Ni3Ru3IrMo [P-4m2]; MACE-MPA-0 (machine-learned potential); cell volume per atom 13.1 Å3/atom